{"formula": "HfZr2Nb2N5", "sg": "R3m", "case": "+0.5% uniaxial strain along [0001]", "xc": "DFT (r2SCAN)", "density of states within about 0.2 eV of the Fermi energy [states/eV per atom]": 0.339, "strain energy per atom [meV atom⁻¹]": 0.235, "axial stress under uniaxial loading (tensile positive) [GPa]": 1.494}
{"formula": "1T-PtSe2", "sg": "P-3m1", "xc": "DFT-PBEsol", "density of states within about 0.2 eV of the Fermi energy [states/eV per atom]": 0.253}
{"formula": "AuScSTe", "sg": "R3m", "xc": "revTPSS", "remark": "doubtful", "density of states within about 0.2 eV of the Fermi energy [states/eV per atom]": 0.043}
{"formula": "TaC", "sg": "Fm-3m", "case": "on the lattice of ZrC", "xc": "DFT-PBEsol", "density of states within about 0.2 eV of the Fermi energy [states/eV per atom]": 0.373, "Fermi velocity averaged over the Fermi surface [10⁵ m/s]": 8.473}